{"formula": "carbon substituting for oxygen near the interface of amorphous Al2O3 on amorphous InGaZn4O7", "case": "6.6 Å deep in a-InGaZn4O7, measured from interface 1", "xc": "HSE06 hybrid DFT", "remark": "one site in one model; the glass itself may hold the carrier; a nearby site is lower; a lower state of another sort isn't counted; includes a wider rearrangement of the stack; an unsure charge correction; this method missed its lab check", "(+6/+4) charge transition level above the VBM of amorphous InGaZn4O7 [eV]": 1.95}
{"formula": "surface reaction CH2CHCHCH_ads → CHCHCHCH_ads + H_ads on HfN(100), Hf/N termination", "xc": "rev-vdW-DF2", "remark": "not checked against measurements", "reaction energy E_rxn, non-interacting separate adsorbates [eV]": 0.18}
{"formula": "Ni(111) (clean surface)", "case": "ordered monolayer of the thiol C11H25NS (R-SH → RS* + ½ H2, R = 11-aminoundecyl)", "xc": "r2SCAN+rVV10 on rev-vdW-DF2 geometries", "remark": "not checked against measurements; a small difference, which magnifies errors", "ΔE per added molecule (3.85 → 4.81 molecules/nm², ΔE < 0 favorable) [eV]": -2.9, "ΔE per added molecule (4.81 → 5.50 molecules/nm², ΔE < 0 favorable) [eV]": -3.1}
{"formula": "the product complex of the gas-phase ligand exchange HfHI3 + SiH4 → HfH2I2 + SiH3I", "case": "singlet", "xc": "ωB97X-D3(BJ)", "S − S(separated reactants) at 298 K and 1 bar [J/(mol K)]": -127.9, "net Hirshfeld charge on the first reactant moiety [e]": 0.03}
{"formula": "MgAl2O4 spinel", "sg": "Fd-3m", "case": "Gd on Al's site", "xc": "r2SCAN meta-GGA", "Bader charge on Gd for defect charge state q = 0 [e]": 2.12}
{"formula": "a Si dangling bond (backed by one Ge, one O and one Si) near the interface of HfO2/SiO2 on Si0.75Ge0.25(001) strained to Si", "case": "0.6 Å into the Si0.75Ge0.25 from interface 1, the upper (001) face of Si0.75Ge0.25 against SiO2, total charge -1, reaction: Si-H → bare Si + H in a nearby bond", "xc": "r2SCAN meta-GGA", "remark": "one path at one site in one model; the bonds that change differ from those named; the same calculation in HSE06 missed its lab check", "energy of the transition state relative to the neutral passivated site alone and an electron at the conduction edge of Si0.75Ge0.25 [eV]": 2.59, "energy of the final state relative to the neutral passivated site alone and an electron at the conduction edge of Si0.75Ge0.25 [eV]": 2.09}
{"formula": "reaction Al(CH3CH(CH2)CH3)3* → Al(CH3CH(CH2)CH3)2* + CH3CH(CH2)CH3* on Al/Ni-terminated NiAl(110) precovered with 1.2 iPr-dad per nm²", "case": "1.64 nm² cell, iPr-dad: 1,4-diisopropyl-1,4-diazabutadiene", "xc": "r2SCAN+rVV10//rev-vdW-DF2", "remark": "the same calculation in rev-vdW-DF2 missed its lab check on clean surfaces' barriers", "Ea from the adsorbed reactant [eV]": 0.17}
{"formula": "α-cristobalite SiO2(101) with 4.9 single silanols per nm²", "case": "C atom (in C6H17N3Zr; bonded to 3 H and N; one of 5 alike) of the adsorbed product of the step O-Zr(NMe2)3* + H → O-Zr(NMe2)2(NMeCH2)* + H2 (earlier: Zr(NMe2)4 binds at O-H and loses NMe2 as HNMe2), coverage 0.61 per nm²", "xc": "HSE06 ΔSCF on r2SCAN+rVV10 geometries", "remark": "its lab check passed, but had no case like this; the product may have lower forms", "C 1s binding energy (referenced to the vacuum level of the adsorbate-free surface, calibrated to one measured line) [eV]": 290.78}
{"formula": "amorphous oxide with a metal composition of In:Ga:Zn = 1:1:2", "case": "O atom (bonded to 3 Zn; to 1 In and 3 Zn without the defect; 3.08 Å from the defect) at an O vacancy with one H 3.4 Å away (charge -1; as H on metal; the missing O was bonded to 1 Ga and 3 Zn; the metals nearest to the vacant site are Zn at 1.5 Å, Ga at 1.6 Å, Zn at 2.8 Å, Zn at 3.3 Å and Zn at 3.4 Å)", "xc": "HSE06 on r2SCAN geometries", "remark": "such values missed their lab check; a learned potential made the glass; metals trap two of the electrons, and in HSE06 such forms are almost never as stable as charge +1", "NQCC C_Q for ¹⁷O [MHz]": 4.88}
{"formula": "Si dangling bond with three Si back-bonds in the near-interface region of Si(001) covered by SiO2", "case": "0.7 Å into the Si from interface 2, total charge 0, reaction: Si-F + H2O → Si-OH + HF", "xc": "HISS", "remark": "one path at one site in one model; not checked against measurements", "activation energy of the forward reaction [eV]": 1.27, "reverse reaction barrier [eV]": 1.03, "ΔE = E_final − E_initial [eV]": 0.25}
{"formula": "the gas-phase ligand exchange RhHCl2 + SiH4 → RhH2Cl + SiH3Cl", "xc": "ωB97M-V//ωB97X-D3(BJ)", "remark": "not checked against measurements", "enthalpy barrier at 298 K with respect to the free reactants on the triplet potential energy surface [kJ/mol]": 66.3}
{"formula": "HF attack on a Ge(OH)3-OGe(OH)3 cluster representing GeO2 with Ge–O bond rupture in aqueous medium", "case": "1 extra explicit H2O, etchant concentration 1 mol/L, stepwise via adduct", "xc": "ωB97M-V/SMD//B3LYP-D4", "remark": "this method missed its lab check", "reactant complex (RC) electronic energy relative to infinitely separated reactants [kJ/mol]": -41.4, "E_elec rel. to isolated reactants (TS1, Ge-F formation/H transfer) [kJ/mol]": -19.3, "electronic energy of INT1 (adduct) relative to the isolated reactants [kJ/mol]": -37.8, "TS2 electronic energy (H transfer, vs. free reactants) [kJ/mol]": -37.2, "electronic energy ΔE of intermediate 2 (adduct) referenced to the free reactants [kJ/mol]": -57.9, "electronic energy of TS3 (2 H transfers) relative to the separated reactants [kJ/mol]": -18.4}
{"formula": "monoclinic HfO2", "case": "vacancy-titanium pair (V_O–Ti_Hf), 3-fold Hf-coordinated O site, mean distance 2.08 Å, total magnetic moment 1 μB for q = +1 and 2 μB for q = 0", "xc": "HISS", "remark": "the host also self-traps holes; such values missed their lab check", "vertical emission energy for radiative hole capture at charge state 0 [eV]": 3.55, "vertical photoionisation energy for hole release from charge state +1 [eV]": 5.95}
{"formula": "Br transfer from adsorbed TiBr4 to the surface, leaving adsorbed TiBr3, on Si-terminated C54-TiSi2(111) already bearing 3.7 N(CH3)2 per square nanometer", "case": "cell cross-section 1.36 nm^2", "xc": "harmonic transition-state theory on RPBE//rev-vdW-DF2", "remark": "an adsorbed state may be short-lived; the surface itself rearranges; the layer rearranges into a higher form than its reference, and a lower one may exist; the barrier may be far too high, as the top wasn't joined to the reactant; no saddle, as the path falls straight to the products; may be too fast, as any rise to the separated fragments isn't counted", "log10(k1/s⁻¹), forward step, T = 200 °C": -17.6, "log10(k1/s⁻¹), forward step, T = 300 °C": -12.5, "log10(k1/s⁻¹), forward step, T = 400 °C": -8.9}
{"formula": "an N vacancy with added O near the interface of Si3N4 on the polar faces of Al0.25Ga0.75N", "case": "1.2 Å into the amorphous Si3N4 from interface 1, the metal face, (0001), of Al0.25Ga0.75N against Si3N4", "xc": "HSE06 hybrid DFT", "remark": "one site in one model; not checked against measurements", "binding energy with respect to atomic O (positive = exothermic binding), q = +1 → +1 [eV]": 8.70, "energy released on binding a free O atom when EF lies at the top of the Al0.25Ga0.75N valence band [eV]": 6.63, "binding energy relative to an isolated O atom with the Fermi level at midgap of Al0.25Ga0.75N (positive = bound) [eV]": 8.70, "energy cost of removing the bound O as a free atom with EF at the conduction band edge of Al0.25Ga0.75N [eV]": 7.33}
{"formula": "one P atom on free-standing monolayer H-phase MoS2 with a single S → O substitution in the upper S layer", "xc": "RPBE-D3(0) on r2SCAN+rVV10 geometries", "remark": "r2SCAN+rVV10 missed the one such barrier measured; bonds of the sheet break open; a trap on the path costs more to leave; the atom probably desorbs more easily than it passes; partly strain, at r2SCAN+rVV10's lattice constant", "activation energy for crossing the sheet downward from its landing site [eV]": 3.40, "barrier for passage through the layer for an atom arriving from below, measured from where it lands [eV]": 3.45}
{"formula": "gallium zinc oxide (amorphous, 1 Ga per 2 Zn)", "case": "Zn atom (bonded to 4 O; to 5 O without the defect; 2.04 Å from the defect) at an O vacancy with one H 3.9 Å away (charge -1; as H on metal; the missing O was bonded to 1 Ga and 3 Zn; the metals nearest to the vacant site are Zn at 1.5 Å, Zn at 1.6 Å, Zn at 1.8 Å, Zn at 2.0 Å and Zn at 3.3 Å)", "xc": "r2SCAN meta-GGA", "remark": "not checked against measurements; a learned potential made the glass; metals trap two of the electrons, and in HSE06 such forms are almost never as stable as charge +1; without the cell's charged background, about 0.2 eV higher per unit of positive charge; with the core hole its sign may differ", "initial-state contribution to the Zn 1s binding energy shift from the average over Zn atoms in the defect-free film [eV]": 0.23, "change in the atom's initial-state Zn 1s binding energy on introducing the defect [eV]": 0.76}
{"formula": "MoF5 on CO/Mo(110) at a precoverage of 10.7 CO/nm²", "case": "cell cross-section 1.12 nm^2", "xc": "rev-vdW-DF2", "shortest F–Mo bond length between adsorbate and surface [angstrom]": 2.14, "largest Mo-F bond length inside the adsorbate [angstrom]": 2.07}
{"formula": "rhombohedral MoS2", "case": "substitutional potassium impurity at the molybdenum site (K_Mo)", "xc": "r2SCAN+rVV10 with HSE06 band edges", "0–0 transition energy for hole capture starting from charge state -2 [eV]": 0.83, "dFC (hole capture, initial charge state -2) [eV]": 0.04, "luminescence band width at room temperature for capture of a hole by the defect with charge -2 [eV]": 0.11}
{"formula": "adsorbate-free Ru (0001) facet", "case": "Hf atom (bonded to 4 O, and to Ru of the surface) of intact adsorbed Hf(OEt)4, at a coverage of 0.63/nm²", "xc": "r2SCAN ΔSCF on r2SCAN+rVV10 geometries", "remark": "its lab check passed, but had no case like this; its calibration, in a metal, may not carry over; less sure for a transition metal in a compound", "Hf 4f7/2 BE (vs. EF, one-point calibration to experiment) [eV]": 15.23}
{"formula": "the reaction Rh(acac)(cod)* + O* → Rh(cyclo[CH2CH2CHCHCH2CHCHCH])(acac)* + OH* on Rh(211)", "case": "acac: acetylacetonate, cod: 1,5-cyclooctadiene", "xc": "rev-vdW-DF2", "remark": "this method puts whole depositions too far uphill; an adsorbate's ring lies on the surface, and has nearly left its metal", "reaction energy E_rxn, non-interacting separate adsorbates [eV]": -0.88}
{"formula": "transfer of one iodine atom from AlI3* to the surface, leaving AlI2*, on CoAl(110) (Al/Co-terminated, 3.3 preadsorbed PF3/nm²)", "case": "cell cross-section 0.91 nm^2", "xc": "harmonic transition-state theory on rev-vdW-DF2", "remark": "this method missed its lab check on clean surfaces' barriers; the layer rearranges into a higher form than its reference, and a lower one may exist; may be too fast, as any rise to the separated fragments isn't counted", "log10 of the reactive uptake coefficient at 300 °C, excluding site blocking by the layer": 0.0}
{"formula": "In1 P1", "case": "phosphorus-nitrogen pair (P_In–N_P), charge 0, atom: In with 1 N at 2.12 Å and 3 P at 2.58 to 2.61 Å, 2.1 Å from the defect", "xc": "r2SCAN meta-GGA", "ground-state q_Bader(In) [e]": 1.00, "change in In Bader charge relative to the perfect crystal [e]": 0.18}
{"formula": "wurtzite GaN", "sg": "P63mc", "case": "In on Ga's site next to a vacancy of Ga, charge 0, spin 3/2, about Cs symmetry, nucleus: N with 3 Ga at 1.92 to 1.93 Å, 3.61 Å from the atom with the most spin, mean of 2 alike", "xc": "DD-PBE0 on HSE06 geometries", "isotropic part of the nitrogen-14 hyperfine tensor [MHz]": 11.4, "¹⁴N anisotropic hyperfine constant b (A∥ = a + 2b) [MHz]": 11.8, "¹⁴N quadrupole coupling constant e²qQ/h [MHz]": 3.58, "integrated spin magnetization in the atom's Voronoi volume [electrons]": 0.766}
{"formula": "Si(100)-(2×1), with one H on each dimer atom", "case": "reaction Si-H* + InCp → Si-In* + CpH (ligand exchange on a hydrogen-ended surface), 1.18 nm² cell", "xc": "r2SCAN+rVV10", "remark": "its k-points omit Γ, so the gap may be too wide", "calculated E_gap (thin slab, incl. surface states, before reaction) [eV]": 1.69, "calculated thin-slab band gap with surface states for the activated complex [eV]": 1.22, "calculated thin-slab Eg including surface states after reaction and desorption of any gaseous byproduct [eV]": 1.47}
{"formula": "gas-phase protolysis Ti(N(CH3)2)3Cp + HI → Ti(N(CH3)2)2CpI + HN(CH3)2", "xc": "ωB97X-D3(BJ)", "ΔS_rxn at 298 K and 1 bar [J/(mol K)]": 16.5, "vibrational zero-point term in ΔrH [kJ/mol]": 18.9}
{"formula": "4H-SiC", "sg": "P63mc", "case": "substitutional vanadium impurity at the silicon site next to a substitutional boron impurity at the carbon site, 4H polytype, charge -1, spin 1/2, on the quasi-cubic site of C and the quasi-cubic site of Si, about Cs symmetry, nucleus: Si with 4 C at 1.85 to 1.89 Å, 3.1 Å from the atom with the most spin, mean of 2 alike", "xc": "PBEsol on HSE06 geometries", "remark": "a mean over unlike nuclei or directions; sensitive to the k-mesh; the isotropic part lacks core polarization", "isotropic ²⁹Si hyperfine parameter A_iso [MHz]": -40.4, "anisotropic ²⁹Si hyperfine constant b (A∥ = a + 2b) [MHz]": -1.68}
{"formula": "freestanding (110)-oriented rutile GeO2 (P42/mnm) film 6 cation layers thick", "case": "2×1, no adsorbates, 2 Sc_Ge + 1 V_O / 36 Å², dopants in the outermost cation layer", "xc": "r2SCAN+rVV10", "remark": "not checked against measurements", "effective coordination number averaged over Sc sites": 5.85, "average bond length around scandium [angstrom]": 2.157, "average q_Bader(Sc) [e]": 2.13, "shortest interatomic distance d(Sc–Sc) [angstrom]": 2.99, "smallest separation between scandium and a vacant oxygen site [angstrom]": 3.21, "average change in host bond vectors far from the dopant sites [angstrom]": 0.01}
{"formula": "Mo3Al", "sg": "Pm-3n", "case": "Zr migration by the vacancy mechanism, on Mo's site, paired with a vacancy of Mo, rich limits set by the pure elements or spontaneous vacancies, ignoring other compounds", "xc": "RPBE on r2SCAN geometries", "remark": "the same calculation in r2SCAN missed its lab check; an upper bound; diffusion in real samples may be far faster", "activation energy of diffusion with equilibrium vacancies, Mo-rich [eV]": 6.13, "activation energy of diffusion with equilibrium vacancies, Al-rich [eV]": 5.82}
{"formula": "As1 Ga1", "case": "substitutional rhodium impurity at the gallium site (Rh_Ga), total magnetic moment 2 μB for q = 0 and 3 μB for q = -1", "xc": "r2SCAN + one-dimensional multiphonon theory with HSE06 coupling", "remark": "the spin is unsure; the carrier changes its orbital on the way; from an extrapolated curve; other routes probably dominate; such values missed their lab check badly, and real capture can be far faster", "σp (direct multiphonon, 300 K, q = -1) [cm²]": 1e-19}
{"formula": "monoclinic ZrO2", "sg": "P21/c", "case": "fluorine-aluminum pair (F_O–Al_Zr), charge +1, spin 1/2, on the O site with 3 Zr at a mean 2.09 Å, about C1 symmetry, nucleus: O with 1 Al at 1.98 Å and 3 Zr at 2.15 to 2.34 Å, 2.68 Å from the atom with the most spin", "xc": "DD-PBE0 on HSE06 geometries", "remark": "a lower, rearranged state exists", "a_iso(¹⁷O) [MHz]": -2.14, "A_dip(¹⁷O) (A∥ = A_iso + 2A_dip) [MHz]": -4.29, "¹⁷O nuclear quadrupole coupling e²Qq/h [MHz]": 1.17, "integrated spin magnetization in the atom's Voronoi volume [electrons]": 0.022}
{"formula": "hexagonal Zr", "sg": "P63/mmc", "case": "fluorine in an interstitial position (F_i), at 1 bar F2, assuming no compound formation", "xc": "PBEsol on rescaled r2SCAN geometries", "remark": "not checked against measurements; beyond the dilute limit, so only a formal value", "log10 of the fluorine solubility (atoms per host atom) at 100 °C": 46.4, "log10 of the fluorine solubility (atoms per host atom) at 400 °C": 23.9, "log10 of the fluorine solubility (atoms per host atom) at 800 °C": 13.5}